r²SCAN predicts that Ta2Si in I4/mcm has a mean density of states in a window of roughly ±0.4 eV centred on E_F of 0.538 states/eV per atom.
PBEsol gives substitutional C on the N site in ZrN (zirconium nitride) in I4/mmm (under -0.75% of biaxial strain in the (001) plane, 12.5% C) a mean density of states in a window of roughly ±0.4 eV centred on E_F of 0.311 states/eV per atom.
PBE predicts that Co₉Cu₅ intermetallic in P3m1 has a mean density of states in a window of roughly ±0.4 eV centred on E_F of 0.867 states/eV per atom, a spin polarisation in the vicinity of the Fermi level of -54.74 % and a max. atomic spin moment m_s of 1.651 μ_B.
PBE+D3(BJ) predicts that substitutional Cl on the S site (next to 3 Zr) in ZrWS₂Se₂ in P3m1 (12.5% Cl) (remark: doubtful) has a mean density of states in a window of roughly ±0.4 eV centred on E_F of 0.294 states/eV per atom.
PBEsol gives Al substituting for Si (site 1 of 4) in TiTaSi4 in C2 (1 in 20) a mean density of states in a window of roughly ±0.4 eV centred on E_F of 0.370 states/eV per atom.
r²SCAN gives Cu3Al in P21/m a mean density of states in a window of roughly ±0.4 eV centred on E_F of 0.262 states/eV per atom.
PBE gives substitutional Re on the Mo site (site 1 of 2) in TaMo₃S₈ (tantalum molybdenum sulfide) in P-6m2 (1 in 9) a mean density of states in a window of roughly ±0.4 eV centred on E_F of 0.293 states/eV per atom.
PBEsol predicts that substitutional Cu on the Fe site (next to 6 Co and 2 Ni) in Fe₆Co₅Ni intermetallic in Pmmm (8.33% Cu) has a mean density of states in a window of roughly ±0.4 eV centred on E_F of 0.857 states/eV per atom, a spin polarisation in the vicinity of the Fermi level of -61.43 %, a total magnetic moment per cell of 48.3 μ_B and a max. atomic spin moment m_s of 2.730 μ_B.
PBEsol gives Ta₂NbMoC₃ (tantalum niobium molybdenum carbide) in Pm a mean density of states in a window of roughly ±0.4 eV centred on E_F of 0.369 states/eV per atom and a ΔE_mix vs. R3m Ta₂Nb₂C₃ and R3m Ta₂Mo₂C₃ of -8.186 meV per atom.
In the lab, TiN (Fm-3m) shows a shear modulus of 173 GPa (Brillouin scattering), a Young's modulus of 440 GPa, a C11 of 625 GPa (cubic), a C12 of 165 GPa (cubic) and a C44 of 163 GPa (cubic). PBEsol gives δ-TiN a mean density of states in a window of roughly ±0.4 eV centred on E_F of 0.396 states/eV per atom, a polycrystalline shear modulus in the Voigt-Reuss-Hill approximation of 188.6 GPa, a Young's modulus E in the Hill approximation of 468.1 GPa, an elastic constant C11 of 609.4 GPa, an elastic constant C12 of 147.7 GPa and an elastic constant C44 of 164.7 GPa.
LDA gives a neutral Sn vacancy in NaCl-type SnSb (32-atom cell) a mean density of states in a window of roughly ±0.4 eV centred on E_F of 0.540 states/eV per atom.
PBEsol gives a nanosheet of HfSn₂STe₂Se₃ a mean density of states in a window of roughly ±0.4 eV centred on E_F of 0.215 states/eV per atom and a mixing energy relative to isostructural HfSn₂SSe₅ and HfSn₂STe₅ sheets of 3.864 meV per atom.
LDA gives Hf₂ZrSe₃Te₃ in Cm a mean density of states in a window of roughly ±0.4 eV centred on E_F of 0.253 states/eV per atom.
PBE predicts that Zr₂TiMoSi₈ (zirconium titanium molybdenum silicide) in P2 has a mean density of states in a window of roughly ±0.4 eV centred on E_F of 0.332 states/eV per atom.
PBEsol predicts that a neutral Ta interstitial in TaNbC in P3m1 (27-atom cell) has a mean density of states in a window of roughly ±0.4 eV centred on E_F of 0.388 states/eV per atom.
PBEsol predicts that the (100) surface of beta-Sn in I41/amd (8.9 Å film) has a mean density of states in a window of roughly ±0.4 eV centred on E_F of 0.598 states/eV per atom.